First-principles data

TiTa₃W₂N₆ [P3m1], neutral nitrogen monovacancy (site 1 of 6), calculated in a cell of 48 atoms; HSE12; net spin moment of the cell: 1.174 μB; largest spin moment on one atom: 0.193 μB
Li₂PdI₆, potassium incorporated on the lithium sublattice in a sheet, 1/8 substitution; r2SCAN meta-GGA; electron affinity: 5.5 eV
Fe₃Pt₂Ni [P4/mmm]; DFT (PBEsol); volume: 13 Å³ per atom
Ga₂AlIn₃N₆ [P1]; MACE-MPA-0+D3(BJ) (machine-learned potential); longitudinal speed of sound in a polycrystal: 5.934 km/s; transverse speed of sound in a polycrystal: 3.175 km/s; elastic Debye temperature: 447.2 K